{"compound": "Sm₂Ta₂O₇Cl₂(1 0 0)", "space_group": "No. 12", "system": "outermost layer Cl (out of OCl), subsurface Sm, O (out of OCl) and O, from the bulk band edges", "method": "HSE06 hybrid DFT", "remark": "4f levels left out", "valence band maximum below the vacuum level [eV]": 8.77}
{"compound": "AgInTeSe", "space_group": "Cc", "system": "(11-1) surface, ending in Ag over Se and Ag, from the bulk band edges", "method": "r2SCAN+rVV10", "valence band maximum below the vacuum level [eV]": 5.31}
{"compound": "Sr3Al2O6", "space_group": "I4/mmm", "method": "r2SCAN meta-GGA", "heat of formation [eV/atom]": -3.17, "experiment": "Sr3Al2O6 (Pa-3): formation enthalpy = -844.79 kcal/mol (298 K)"}
{"compound": "Hf₃ZrO₈", "space_group": "No. 2", "system": "V_Hf defect, site 2i at 0.22 0.21 0.48, in the growth that favours it most", "method": "r2SCAN with HSE06 band edges", "remark": "further charges may be stable", "charge-state -4 formation energy (E_F at the VB maximum) [eV]": 13.89}
{"compound": "Mn₃Al₅(1 0 1)", "space_group": "No. 139", "system": "outermost layer half a plane of Mn, subsurface Al", "method": "r2SCAN meta-GGA", "γ_surf [J m-2]": 1.73}
{"compound": "Al₄SiC₄(213̄0)", "space_group": "No. 186", "system": "outermost layer Al₃C₂, subsurface Al₂Si₂C₄", "method": "r2SCAN meta-GGA", "γ_surf [J m-2]": 1.97}
{"compound": "BiSb₃Te₆", "space_group": "No. 166", "system": "Te_Bi defect, in the growth that favours it most", "method": "r2SCAN+rVV10 with HSE06 band edges", "midgap formation energy [eV]": 0.63}
{"compound": "Rb2PdSe2", "space_group": "Immm", "system": "(010) surface, ending in Se over Rb2Pd", "method": "r2SCAN+rVV10", "occupied surface-state energy referenced to the valence band top [eV]": 0.74, "mean of the two principal surface stresses (tension positive) [N/m]": -0.2}